PBE+D3(BJ) predicts that WMo3S8 (Pmm2) ((001)-plane biaxial strain: +1.6%) has a longest Mo–neighbour distance in the first coordination sphere of 2.411 Å and a lattice strain perpendicular to the (001) planes of -0.435 %. DFT (PBEsol) predicts that Ta2WMo2 (C2/m) (+1% biaxial strain in the (001) plane) has a longest Mo–neighbour distance in the first coordination sphere of 2.781 Å and a lattice strain perpendicular to the (001) planes of -1.081 %. DFT (PBE) gives ReMoN2O2 (Pc) (at 2 GPa) a longest Mo–neighbour distance in the first coordination sphere of 2.143 Å and a volumetric strain of -0.740 %. DFT (PBEsol) predicts that Hf2Mo2CN (Cmmm) has a longest Mo–neighbour distance in the first coordination sphere of 2.094 Å. r2SCAN+D3(BJ) predicts that NbMo3Se8 (Pmm2) (-2.25% biaxial strain in the (001) plane) has a longest Mo–neighbour distance in the first coordination sphere of 2.539 Å and a lattice strain perpendicular to the (001) planes of 0.772 %. DFT (PBEsol) gives Mo4Re (C2/m) ((001)-plane biaxial strain: +0.5%) a longest Mo–neighbour distance in the first coordination sphere of 2.734 Å and a lattice strain perpendicular to the (001) planes of -0.501 %. DFT (PBE) predicts that a 2D sheet of molybdenum(VI) oxide (uniaxial strain ε_yy = +1%, y in-plane and ⊥ shortest lattice vector) (remark: doubtful) has a longest Mo–neighbour distance in the first coordination sphere of 2.235 Å. PBE+D3(BJ) predicts that WMo3Te8 (Pm) (under uniaxial strain of +1% in the [010] direction) has a longest Mo–neighbour distance in the first coordination sphere of 2.880 Å and an average lateral strain of -0.321 %. DFT (PBE) gives Ti2MoIrSi4 (Pm) ((001)-plane biaxial strain: -1.5%) a longest Mo–neighbour distance in the first coordination sphere of 2.630 Å and a lattice strain perpendicular to the (001) planes of 2.105 %. DFT (PBE) predicts that MoRuN2 (Cmc21) ((001)-plane biaxial strain: -2%) has a longest Mo–neighbour distance in the first coordination sphere of 2.271 Å and a lattice strain perpendicular to the (001) planes of 1.631 %. rev-vdW-DF2 gives WMo3S4Te4 (Pm) ((001)-plane biaxial strain: +1.5%) a longest Mo–neighbour distance in the first coordination sphere of 2.744 Å and a lattice strain perpendicular to the (001) planes of -0.699 %. PBE+D3(BJ) gives NbW2MoSe8 (Pmm2) ((010)-plane biaxial strain: -1.5%) a longest Mo–neighbour distance in the first coordination sphere of 2.531 Å and a lattice strain perpendicular to the (010) planes of 0.602 %.